When interstitial O in HfO2 (Pca21) (charge -1, spin 1/2, about C1 symmetry, nucleus: O with 3 Hf at 2.01 to 2.22 Å, 3.93 Å from the atom with the most spin) is calculated with hybrid DFT (HSE06) (remark: this charge is never the stable one; the electron may be partly the host's own), the ¹⁷O A-tensor eigenvalue of smallest magnitude is 0.90 MHz, the ¹⁷O principal hyperfine coupling constant (middle by magnitude) is 1.01 MHz, the ¹⁷O HFC principal value A<sub>ii</sub> (greatest in magnitude) is -8.56 MHz and the core contribution to the ¹⁷O Fermi contact term is 2.40 MHz.

When a complex of an interstitial F atom and an interstitial H atom in alpha-quartz silicon dioxide (charge +1, spin 1/2, about C1 symmetry, nucleus: O with 2 Si at 1.60 to 1.63 Å, 2.45 Å from the atom with the most spin) is calculated with hybrid DFT (HSE06) (remark: HSE06, which gave the structure, may spread the hole too far), the ¹⁷O A-tensor eigenvalue of smallest magnitude is 11.2 MHz, the ¹⁷O principal hyperfine coupling constant (middle by magnitude) is 11.3 MHz, the ¹⁷O HFC principal value A<sub>ii</sub> (greatest in magnitude) is -24.5 MHz and the core contribution to the ¹⁷O Fermi contact term is 9.77 MHz.

When a complex of a Si atom occupying an Al lattice site and an Al vacancy defect in α-aluminum oxide (charge -1, spin 1/2, about C1 symmetry, nucleus: O with 3 Al at 1.77 to 1.84 Å, 2.7 Å from the atom with the most spin) is calculated with hybrid DFT (HSE06), the ¹⁷O A-tensor eigenvalue of smallest magnitude is 0.13 MHz, the ¹⁷O principal hyperfine coupling constant (middle by magnitude) is 0.16 MHz, the ¹⁷O HFC principal value A<sub>ii</sub> (greatest in magnitude) is -13.9 MHz and the core contribution to the ¹⁷O Fermi contact term is 3.56 MHz.